Computed values

Q: What does vdW-DF-cx give for a nanosheet of BiSbSe3 (remark: doubtful)?
A: The EA is 4.92 eV.

Task: estimate the DFT-PBE result for a nanosheet of HfTiN2Cl2 (remark: doubtful).
Answer: EA 5.58 eV

Task: estimate the DFT (LDA) result for a nanosheet of ZrTiSnS6 (remark: doubtful).
Answer: EA 5.77 eV

Q: What does HSE06@PBE give for a nanosheet of Hf2SnS3Se3?
A: The EA is 5.16 eV.

Task: estimate the DFT-PBEsol result for a nanosheet of In3Se2S (remark: doubtful).
Answer: EA 4.27 eV

Q: What does DFT-PBE give for a sheet of GeSb2Te4 (remark: doubtful)?
A: The EA is 4.25 eV.

Q: What does r2SCAN+rVV10 give for a sheet of HfZrS4?
A: The EA is 5.24 eV.

Q: What does DFT-r2SCAN give for a sheet of TiS2 (on the lattice of ZrS2)?
A: The EA is 5.83 eV.

Task: estimate the DFT-PBEsol result for a nanosheet of CdI2.
Answer: EA 3.85 eV

Task: estimate the DFT-PBEsol result for a sheet of GeBi2Te4 (remark: doubtful).
Answer: EA 4.24 eV

Q: What does HSE06@PBE give for a nanosheet of MgGeBr6?
A: The EA is 5.20 eV.

Q: What does WC give for a nanosheet of Bi3SbSe3Te3?
A: The EA is 4.95 eV.

Task: estimate the DFT-r2SCAN result for a sheet of InSbSeTe2 (remark: doubtful).
Answer: EA 4.26 eV

Q: What does PW91 give for a nanosheet of HfS2?
A: The EA is 5.16 eV.

Task: estimate the LAK result for a sheet of BiSb3Te6 (+1.5% biaxial strain in its plane).
Answer: EA 4.18 eV

Q: What does DFT (LDA) give for a sheet of BiSbS3?
A: The EA is 5.43 eV.

Task: estimate the DFT-HSE06 result for a nanosheet of InSe (strained +1% along both in-plane axes).
Answer: EA 4.36 eV

Task: estimate the DFT (LDA) result for a nanosheet of GaTe (strained +3% along both in-plane axes).
Answer: EA 4.16 eV

Task: estimate the DFT-PBE result for a nanosheet of SnPtSe4.
Answer: EA 4.66 eV

Q: What does DFT (LDA) give for a nanosheet of GeSb2Se4 (uniaxially strained in-plane by -2%, normal to a shortest lattice vector) (remark: doubtful)?
A: The EA is 4.69 eV.

Q: What does DFT-r2SCAN give for a nanosheet of Hf3ZrSe4Te4?
A: The EA is 4.82 eV.

Task: estimate the optB88-vdW result for a nanosheet of GaSe.
Answer: EA 4.29 eV

Q: What does DFT-r2SCAN give for a nanosheet of PtS2?
A: The EA is 4.63 eV.

Q: What does DFT-PBEsol give for a nanosheet of Hf2Se3S (-0.8% uniaxial strain along the shortest lattice vector)?
A: The EA is 5.13 eV.

Task: estimate the HSE06@PBE result for a nanosheet of SnZnTe2 (strained +3% along both in-plane axes) (remark: doubtful).
Answer: EA 4.39 eV

Q: What does DFT-PBEsol give for a nanosheet of CdPSe3 (strained +2% along both in-plane axes)?
A: The EA is 4.49 eV.

Task: estimate the PBE+D3(BJ) result for a nanosheet of BiSbTe3.
Answer: EA 4.23 eV

Task: estimate the DFT-PBE result for a nanosheet of GeBiSbTe4 (strained -2% along both in-plane axes) (remark: doubtful).
Answer: EA 4.01 eV

Q: What does DFT-PBE give for a nanosheet of WS2?
A: The EA is 3.87 eV.

Task: estimate the DFT (LDA) result for a nanosheet of CdSeMoO6 (strained +0.5% along both in-plane axes).
Answer: EA 5.59 eV

Task: estimate the DFT-PBE result for a nanosheet of SnBiInTe4 (strained +0.75% along both in-plane axes) (remark: doubtful).
Answer: EA 4.55 eV

Task: estimate the DFT-PBE result for a nanosheet of GeSSe (with the lattice vectors of SnSSe) (remark: doubtful).
Answer: EA 5.86 eV